Calculated properties

1. antiparallel SnSe<sub>2</sub> homobilayer switching from AbC AcB to AbC BaC stacking by interlayer sliding, under a normal load of 1 GPa, stacking sequence read from the bottom, uppercase = anion: rev-vdW-DF2 (remark: not checked against measurements; sensitive to the choice of valence shells) sliding barrier 38.57 meV per unit cell, sliding barrier per area 3.023 meV/Å², peak interlayer shear stress 679 MPa
2. bilayer of α-In2Se3-type Ga2Se3 (fourfold side down) sliding from AbBcA BaAcB to AbBcA CbBaC stacking, site letters run upward through the stack, cations lowercase and anions uppercase: optB86b-vdW (remark: not checked against measurements; rough, as the gap is nearly or fully closed; sensitive to the choice of valence shells; a change to the β form may be easier than sliding) sliding barrier (out of AbBcA BaAcB stacking) 17.09 meV per unit cell, sliding barrier per area (out of AbBcA BaAcB stacking) 1.366 meV/Å², sliding barrier (out of AbBcA CbBaC stacking) 16.35 meV per unit cell
3. parallel-stacked bilayer MoS<sub>2</sub> along the AbA BcB → AbA CaC sliding path, under a normal load of 2 GPa, stacking sequence read from the bottom, uppercase = anion: optB86b-vdW (remark: not checked against measurements; sensitive to the choice of valence shells) sliding barrier 27.33 meV per unit cell, sliding barrier per area 3.158 meV/Å², peak interlayer shear stress 872 MPa
4. antiparallel HfS<sub>2</sub> homobilayer switching from AbC AcB to AbC BaC stacking by interlayer sliding, under a normal load of 4 GPa, stacking sequence read from the bottom, uppercase = anion: rev-vdW-DF2 (remark: not checked against measurements; sensitive to the choice of valence shells) sliding barrier 33.19 meV per unit cell, sliding barrier per area 2.929 meV/Å², peak interlayer shear stress 703 MPa
5. bilayer of α-In2Se3 (fourfold side down) on α-In2Se3 (fourfold side up) sliding from AcBbA BaAcB to AcBbA CbBaC stacking, site letters run upward through the stack, cations lowercase and anions uppercase: r²SCAN+rVV10 (remark: not checked against measurements; a change to the β form may be easier than sliding) sliding barrier (out of AcBbA CbBaC stacking) 20.28 meV per unit cell, sliding barrier per area (out of AcBbA CbBaC stacking) 1.444 meV/Å², sliding barrier (out of AcBbA BaAcB stacking) 19.33 meV per unit cell
6. parallel-stacked bilayer MoSe<sub>2</sub> along the AbA BcB → AbA CaC sliding path, under a normal load of 2 GPa, stacking sequence read from the bottom, uppercase = anion: rev-vdW-DF2 (remark: not checked against measurements; sensitive to the choice of valence shells) sliding barrier 30.85 meV per unit cell, sliding barrier per area 3.283 meV/Å², peak interlayer shear stress 870 MPa
7. parallel bilayer of WSi2N4 on MoSi2N4 sliding from AbBcBbA BcCaCcB to AbBcBbA CaAbAaC stacking, anion positions in capital letters, lowest plane first, strained to remove the lattice mismatch: r²SCAN+rVV10 (remark: not checked against measurements) sliding barrier (out of AbBcBbA CaAbAaC stacking) 12.61 meV per unit cell, sliding barrier per area (out of AbBcBbA CaAbAaC stacking) 1.740 meV/Å², sliding barrier (out of AbBcBbA BcCaCcB stacking) 12.58 meV per unit cell, peak interlayer shear stress (out of AbBcBbA CaAbAaC stacking) 521 MPa
8. bilayer of α-In2Se3-type In2S3 (fourfold side down) sliding from AbBcA BaAcB to AbBcA CbBaC stacking, site letters run upward through the stack, cations lowercase and anions uppercase: r²SCAN+rVV10 (remark: not checked against measurements; rough, as the gap is nearly or fully closed; a layer's own planes slip at some shifts, so it may keep its form only by symmetry; a change to the β form may be easier than sliding) sliding barrier (out of AbBcA BaAcB stacking) 21.12 meV per unit cell, sliding barrier per area (out of AbBcA BaAcB stacking) 1.630 meV/Å², sliding barrier (out of AbBcA CbBaC stacking) 20.33 meV per unit cell
9. antiparallel PtSe<sub>2</sub> homobilayer switching from AbC AcB to AbC BaC stacking by interlayer sliding, under a normal load of 1 GPa, stacking sequence read from the bottom, uppercase = anion: rev-vdW-DF2 (remark: not checked against measurements; sensitive to the choice of valence shells) sliding barrier 41.06 meV per unit cell, sliding barrier per area 3.440 meV/Å², peak interlayer shear stress 809 MPa
10. parallel bilayer GaS (lower)/PtS<sub>2</sub> (upper) under interlayer sliding (initial stacking AbbA BcA, final stacking AbbA CaB), anion positions in capital letters, lowest plane first, strained to remove the lattice mismatch: r²SCAN+rVV10 (remark: not checked against measurements) sliding barrier (out of AbbA BcA stacking) 17.46 meV per unit cell, sliding barrier per area (out of AbbA BcA stacking) 1.598 meV/Å², sliding barrier (out of AbbA CaB stacking) 15.63 meV per unit cell
11. antiparallel bilayer of HfS2 on GaS sliding from AbbA BaC to AbbA CbA stacking, anion positions in capital letters, lowest plane first, strained to remove the lattice mismatch: r²SCAN+rVV10 (remark: not checked against measurements) sliding barrier (out of AbbA CbA stacking) 18.56 meV per unit cell, sliding barrier per area (out of AbbA CbA stacking) 1.653 meV/Å², sliding barrier (out of AbbA BaC stacking) 8.21 meV per unit cell
12. antiparallel bilayer of SnS2 on GaSe sliding from AbbA BaC to AbbA CbA stacking, anion positions in capital letters, lowest plane first, strained to remove the lattice mismatch: r²SCAN+rVV10 (remark: not checked against measurements) sliding barrier (out of AbbA BaC stacking) 15.75 meV per unit cell, sliding barrier per area (out of AbbA BaC stacking) 1.326 meV/Å², sliding barrier (out of AbbA CbA stacking) 14.59 meV per unit cell
13. antiparallel bilayer of GaSe-type AlS on H-MoTe2 sliding from AbA BaaB to AbA CbbC stacking, anion positions in capital letters, lowest plane first, strained to remove the lattice mismatch: r²SCAN+rVV10 (remark: not checked against measurements) sliding barrier (out of AbA BaaB stacking) 19.20 meV per unit cell, sliding barrier per area (out of AbA BaaB stacking) 1.762 meV/Å², sliding barrier (out of AbA CbbC stacking) 5.70 meV per unit cell, peak interlayer shear stress (out of AbA BaaB stacking) 365 MPa
14. bilayer of α-In2Se3-type Ga2S3 (fourfold side down) sliding from AbBcA BaAcB to AbBcA CbBaC stacking, site letters run upward through the stack, cations lowercase and anions uppercase: optB86b-vdW (remark: not checked against measurements; sensitive to the choice of valence shells; a change to the β form may be easier than sliding) sliding barrier (out of AbBcA BaAcB stacking) 15.83 meV per unit cell, sliding barrier per area (out of AbBcA BaAcB stacking) 1.403 meV/Å², sliding barrier (out of AbBcA CbBaC stacking) 13.95 meV per unit cell
15. a parallel bilayer of WSe2 sliding from AbA BcB to AbA CaC stacking, under a vertical pressure of 0.5 GPa, sites lettered from the bottom, anions in capitals: rev-vdW-DF2 (remark: not checked against measurements; sensitive to the choice of valence shells) sliding barrier 19.77 meV per unit cell, sliding barrier per area 2.098 meV/Å², peak interlayer shear stress 556 MPa
16. antiparallel PtS<sub>2</sub> homobilayer switching from AbC AcB to AbC BaC stacking by interlayer sliding, under a normal load of 4 GPa, stacking sequence read from the bottom, uppercase = anion: rev-vdW-DF2 (remark: not checked against measurements; sensitive to the choice of valence shells) sliding barrier 57.53 meV per unit cell, sliding barrier per area 5.282 meV/Å², peak interlayer shear stress 1286 MPa